Calculated properties

Calculations on tetrakis(dimethylamido)zirconium adsorbed on bare Ru(0001) (1.01 nm² cell) with rev-vdW-DF2//r2SCAN+rVV10 (remark: this method missed its lab check on desorption; crowded by its periodic images) yield a molecular adsorption energy (negative if bound) of -3.35 eV.